Calculations on oxygen at the chlorine position in AgScFr₂Cl₆ (space group #139) (1 in 18) with DFT (PBEsol) yield a total spin magnetic moment of the cell of 1 Bohr magnetons and a largest atomic spin magnetic moment of 0.157 Bohr magnetons.
Calculations on a neutral vacancy on the aluminum sublattice in Na₂H₄AlO₄Cl (space group #129) (48-atom cell) with TM yield a total spin magnetic moment of the cell of 1 Bohr magnetons and a largest atomic spin magnetic moment of 0.392 Bohr magnetons.